Simulation summary

bare amorphous InGaZnO4 substrate, surface Ga atom (bonded to 4 O, and to F of the adsorbate; 1.7 Å below the adsorbate-free surface's top heavy atom) beside intact adsorbed XeF2, at a coverage of 0.86/nm²
functional: r²SCAN+rVV10
remark: one small patch, and a learned potential made the glass; at best metastable, as a reacted form is lower
minimum bond distance r_min(Ga–O): 1.83 angstrom
longest Ga–O bond: 2.01 angstrom
substrate–adsorbate bond distance d(Ga–F): 2.13 angstrom

pristine β-Ga2O3(010), surface Ga atom (bonded to 3 O, and to C of the adsorbate; 0.1 Å below the adsorbate-free surface's top heavy atom) beside reacted hexafluoroacetylacetone (enol) (split into C5HF6O2 (on Ga and O) and H (on O)), at a coverage of 0.73/nm²
functional: r²SCAN+rVV10
remark: the surface is metastable, as it has a lower form; other products may be lower
minimum bond distance r_min(Ga–O): 1.80 angstrom
longest Ga–O bond: 1.92 angstrom
substrate–adsorbate bond distance d(Ga–C): 2.01 angstrom